DFT results

* Fe2Sn3 [P-4c2]: r2SCAN meta-GGA spin polarisation at Fermi level -3 %